First-principles data

Within hybrid DFT (HSE06), AgBr3 (space group R-3m, no. 166) is found to have a heat of formation of -0.29 eV atom⁻¹.
The (101) face of ordered CoGe0.2Si0.8 (space group P4/m, no. 83) (9.7 Å slab) was studied in DFT (PBEsol), where its work function φ equals 4.76 eV.
Within DFT (r2SCAN), germanium incorporated on the arsenic sublattice (site 1 of 2) in ordered BeSiP0.5As1.5 (space group C2, no. 5) (doped with 6.67% germanium) is found to have a length of lattice vector a of 11.72 Å, a b of 5.297 Å, a cell parameter along the c axis of 5.276 Å, an average of the 4 shortest interatomic distances from the doping site of 2.325 Å and a relative change in mean atomic volume of 0.124 %.
Lu substituting for Y (14-fold site) in La2Y2O (space group P4/mmm) (1 in 12) was studied in DFT (PBEsol), where its average DOS within approximately ±0.4 eV of the Fermi level equals 0.985 states/eV per atom.
Lanthanum incorporated on the strontium sublattice (14-fold site) in Sr3Mg2 (space group P4/mbm, no. 127) (1 of 24 replaced) was studied in r²SCAN+SOC (remark: doubtful: it includes the strain energy of another functional's geometry), where its ΔE_sub equals 0.48 eV.
Tantalum incorporated on the titanium sublattice (site 1 of 2) in Ti3GeO8 (space group P-4m2, no. 115) (1 of 12 replaced) was studied in OFR2 (remark: doubtful: it includes the strain energy of another functional's geometry), where its ΔE_sub equals 1.14 eV.
Within HSE06+D3(BJ), bromine incorporated on the sulfur sublattice (site 4 of 4) in TaPt3S4Se4 (space group P3m1, no. 156) (1 of 12 replaced) is found to have an average DOS within approximately ±0.4 eV of the Fermi level of 0.155 states/eV per atom.
A two-dimensional crystal of ordered PbS0.5Te0.25Se0.25 was studied in SevenNet-l3i5 (machine-learned potential), where its heat of formation equals -0.44 eV atom⁻¹.
A two-dimensional crystal of CdSn2I6 (space group C2/m, no. 12) (1-layer-thick film) was studied in rVV10, where its valence band maximum below the vacuum level equals 5.92 eV.
Within r²SCAN+SOC, a neutral nitrogen vacancy defect in TaMo2CN2 (space group P-6m2, no. 187) (relative to the pure elements, supercell of 24 atoms) (remark: doubtful: it includes the strain energy of another functional's geometry) is found to have a formation energy E_f of 3.65 eV.
Within LDA+U+SOC, zirconium incorporated on the lanthanum sublattice in LaIrAl3 (space group I4mm, no. 107) (1 of 5 replaced) is found to have an average DOS within approximately ±0.4 eV of the Fermi level of 0.566 states/eV per atom.
Titanium incorporated on the hafnium sublattice in Hf2CoNi (space group P4/mmm, no. 123) (1 of 16 replaced) was studied in r²SCAN+SOC (remark: doubtful: it includes the strain energy of another functional's geometry), where its ΔE_sub equals 0.15 eV.